Simulation summary

Q: What does DFT (r2SCAN) give for the Cl_Mo-O_i pair in Mo (space group Im-3m) (supercell of 108 sites, pair distance 4.08 Å, 1 shared host neighbour, O with 5 neighbouring Mo)?
A: The closest O-Mo contact is 1.95 Å.